Simulation summary

Calculations on Zn$_3$V in Pm$\bar{3}$m, #221 with SevenNet-0 (machine-learned potential) (remark: without LO-TO splitting) yield a highest Γ-point phonon frequency of 215 1/cm.